Simulation summary

Ru(Me-amd)(CO) adsorbed on Ru(0001) precovered with 9.8 O per nm², 1.02 nm² cell, Me-amd: N,N'-dimethylacetamidinate
functional: optB88-vdW//rev-vdW-DF2
remark: the same calculation in rev-vdW-DF2 missed its lab check on clean surfaces
E_form (ref. Ru(s), CH4(g), NH3(g), H2O(g), H2(g)): 5.61 eV

adsorbate-free buckled-dimer Si(100)-p(2×2) surface, recoil ejection of Si from the surface, kick along the outward normal to the Si atom, which has 4 Si-Si bonds to the surface and lies 1.46 Å below the highest atom, 1.18 nm² cell at 0 K
functional: HSE06 on r²SCAN geometries
remark: the same calculation in r2SCAN missed its lab check on differences between elements' cohesive energies
energy cost of removing a neutral silicon atom with all atomic positions fixed: 8.23 eV

reaction Ir(cod)Cp(g) + 35/4 CH3OH(g) → Ir(s) + 35/4 CO(g) + 13 CH4(g), cod: 1,5-cyclooctadiene
functional: CCSD(T) with measured sublimation enthalpies
ΔrH(298 K): -4.00 eV

5-layer stack of BN in Ab Ba Ab Ba Ab stacking, site letters run upward through the stack, cations lowercase and anions uppercase
functional: DFT-LDA
remark: not checked against measurements; the LDA lacks long-range dispersion
binding energy per interface between layers: 10.05 meV/Å²

MFM capacitor of tetragonal (P4mm) BaTiO3 (001) with its VN(001) top and bottom electrodes shorted, 17 cation planes thick, ending in TiO2, rock-salt VN strained to fit the film, abrupt single-domain model
functional: HSE06 band edges on the r²SCAN+rVV10 line-up
remark: this method missed its lab check; carriers spilled into the film in r2SCAN+rVV10, so barriers and fields reflect a pinned band edge, not the interface
Φn (P pointing away from the interface): 0.29 eV
electron injection barrier at the electrode to which the polarization points: 0.18 eV
hole barrier height for polarization directed away from the interface: 3.04 eV
p-type SBH (polarization into the interface): 3.14 eV

one Mn atom on free-standing monolayer 1T-SnS2 with one S vacancy in the upper face
functional: HSE06+rVV10 on r²SCAN+rVV10 geometries
remark: not checked against measurements; assumes that the spin changes freely; a lower state that displaces an atom of the sheet isn't counted
out-of-plane migration barrier through the layer, starting at the deepest site: 2.60 eV

a free-standing (010) film of 3 cation layers cut from polar orthorhombic (Pca21) Hf0.5Zr0.5O2, polar axis c, Hf and Zr in alternate planes, bare
functional: LDA on r²SCAN+rVV10 geometries
remark: not checked against measurements; it may have no barrier to the lower form; only metastable
surface energy σ (mean of both faces): 2.40 J m⁻²
total energy relative to the bulk m-phase (P21/c): 1371.7 meV per cation
size of the vacuum-level shift from one face to the other: 0.18 eV

pair of neutral Sc and Zr atoms in vacuum, lowest unrestricted SCF solution located
functional: scalar-relativistic r²SCAN
number of unpaired electrons (nα − nβ) at r = 1.2 Å: 3
number of unpaired electrons (nα − nβ) at r = 1.3 Å: 3
number of unpaired electrons (nα − nβ) at r = 1.4 Å: 3
number of unpaired electrons (nα − nβ) at r = 1.5 Å: 1
number of unpaired electrons (nα − nβ) at r = 1.6 Å: 1
number of unpaired electrons (nα − nβ) at r = 1.8 Å: 1

amorphous indium gallium zinc oxide with an atomic ratio of In:Ga:Zn = 1:3:6, O atom (neighbours Zn at 1.96 Å (which has 3 O), Zn at 1.96 Å (4 O), Zn at 1.98 Å (4 O), Zn at 2.14 Å (5 O); 3.2 Å from the defect) at an O vacancy holding one H (charge 0; as H on metal; the missing O was bonded to 1 In, 1 Ga and 2 Zn; nearest metals Zn at 1.7 Å, Zn at 1.9 Å, Ga at 2.2 Å, In at 2.3 Å and Zn at 2.8 Å)
functional: r²SCAN
remark: not checked against measurements; a learned potential made the glass; it may ionize in a larger cell; this form is never the stable one in HSE06
contact hyperfine parameter for O-17: -75.5 MHz
oxygen-17 principal hyperfine parameter A of smallest magnitude: -66.4 MHz
¹⁷O hyperfine coupling Ayy (intermediate-magnitude principal value): -66.7 MHz
principal ¹⁷O HFCC (largest in magnitude): -93.5 MHz

charge-compensated Ga-doped tetragonal Hf0.5Zr0.5O2 (P42/nmc) with Ga on 12.5% of cation sites and vacancies on 3.12% of O sites, zero pressure, one Hf14Zr14Ga4O62 SQS
functional: DFT-LDA
remark: the same calculation in r2SCAN+rVV10 missed its lab check; the tetragonal cell is distorted, and is tetragonal only on average
εr^S (static, mean): 27.7
lowest principal static dielectric constant at constant strain: 23.2
middle principal static relative permittivity at fixed strain: 28.7
largest eigenvalue of the static dielectric tensor at fixed strain: 31.2

α-cristobalite SiO2(101) with 2.4 OSiMe3 and 2.4 OH per nm², O atom (in CH2O2; bonded to C, and to Si of the surface; accepting an H bond from O) of reacted HCOOH (turned into C2H5O2 (with CH3 from the slab, on Si)), coverage 0.61 per nm²
functional: r²SCAN on r²SCAN+rVV10 geometries
remark: one of several forms of this termination; other products may be lower
atoms-in-molecules (AIM) charge on O in the ground state: -1.39 e
net Bader charge of the core-ionized oxygen atom, core-hole charge included: -0.80 e
adsorbate's uptake of Bader electrons in response to core ionisation (overstates the charge transfer): 0.35

Ruddlesden-Popper Sr4Ti3O10, (001) film at 0% biaxial strain, space group Cmce, the ideal Ruddlesden-Popper cell's axes a ≤ b
functional: r²SCAN+rVV10
remark: not checked against measurements; its symmetry isn't settled
lattice constant a: 3.893 angstrom
b: 3.893 angstrom
cell length c: 28.077 angstrom
V/f.u.: 212.79 Å³
mean interoctahedral B–X–B bond angle: 178.3 degrees

amorphous Si4O5N2, one Ar atom
functional: r²SCAN on r²SCAN+rVV10 geometries
remark: not checked against measurements; a learned potential made the glass
activation energy for permeation, from the gas phase to the top of the easiest path through the glass (median of 5 cells): 2.42 eV
median of ETS − E_min for diffusion over 5 cells (TS: highest point of the easiest path through the glass, min: lowest-energy site): 2.47 eV

gas-phase reaction CrF → Cr + F
functional: PBE0-D3(BJ)
R(Cr-F_LG) in the reactant, LG = leaving group: 1.780 angstrom
total Mayer-Wiberg bond order to the leaving ligand: 0.65
relaxed stretching force constant of the bond being broken: 357 N/m
net Bader charge on the leaving group in the reactant: -0.74 e
ΔE_elec for dissociation into unrelaxed fragments: 465 kJ mol⁻¹

clean CoSi2(111) surface with Si–Co–Si trilayer termination, F atom (bonded to C) of intact adsorbed CF, adsorbed at an areal density of 0.91/nm²
functional: r²SCAN+rVV10
remark: at best metastable, as a reacted form is lower; a bond of the surface opens
d(F–C): 1.39 angstrom
vertical offset Δz from the highest non-H atom of the pre-adsorption surface: 2.2 angstrom

hydroxylated m-ZrO2(-111) slab carrying 4.5 bridging OH per nm², reaction [C4H9O]* + Ru(tmm)(CO)3 → [C4H9O]Ru(tmm)(CO)2* + CO (Ru(tmm)(CO)3 = tricarbonyl(trimethylenemethane)ruthenium) at a full inhibitor layer of butanal (bound by butanal + H* → C4H9O*; 3.0 per nm²), less one molecule per cell,, cell footprint 1.33 nm²
functional: optB88-vdW//r²SCAN+rVV10
remark: not checked against measurements
reaction energy to the adsorbed products, relative to the separated reactants: 0.41 eV